Computed values

Ca2Mg5Si8O22(OH)2 [C2/m]; PBE; high-frequency relative permittivity: 2.74